Calculations on Al₄AsSb₃ (Amm2, no. 38) with DFT (r2SCAN) yield a m_e* of 0.16 mₑ.

Calculations on GaBr₂I (P-1, no. 2) with rVV10 yield a m_e* of 0.87 mₑ.

Calculations on CdHg₂Zn₃S₆ (P3m1, no. 156) with vdW-DF-cx yield a m_e* of 0.09 mₑ.

With r2SCAN+SOC, we obtain for SnZn₄Se₅ (I-4, no. 82) a m_e* of 0.58 mₑ.

With BLYP, we obtain for K₂HfH₆ (P-62m, no. 189) a m_e* of 2.01 mₑ.

With r2SCAN+D3(BJ), we obtain for Sr3Ca3Ga4As8 (C2) a m_e* of 0.35 mₑ.

With r2SCAN+D4, we obtain for K₂Mg₂PBi (P4mm, no. 99) a m_e* of 0.17 mₑ.

Calculations on Cs₂AuInH₆ (Cm, no. 8) with DFT (r2SCAN) yield a m_e* of 1.06 mₑ.

With rev-vdW-DF2+U, we obtain for Al₃VO₄Cl₄ (Fmm2, no. 42) (remark: doubtful) a m_e* of 4.97 mₑ.

Calculations on Sr3SSe2 (Immm) with DFT (r2SCAN) (remark: doubtful) yield a m_e* of 0.40 mₑ.

With DFT (PBEsol), we obtain for LuLiSTe (R-3m, no. 166) a m_e* of 0.72 mₑ.

Calculations on CaB₂Te₄ (Cccm, no. 66) with DFT (r2SCAN) (remark: doubtful: the gap is so narrow that the bands may be inverted) yield a m_e* of 0.36 mₑ.